DFT results

the reaction Al(C2H5)(Cp)* → Al(Cp)* + C2H5* on Al-terminated RuAl(100) was studied in r²SCAN+rVV10//rev-vdW-DF2 (remark: this method puts whole depositions too far uphill), where its ΔE of reaction with adsorbates at infinite separation equals 0.65 eV.

N(CH₃)₂ transfer from adsorbed MoO(N(CH₃)₂) to the Mo(110) surface (leaving adsorbed MoO) was studied in RPBE//rev-vdW-DF2 (remark: this method puts whole depositions too far uphill), where its ΔE of reaction with adsorbates at infinite separation equals 0.44 eV.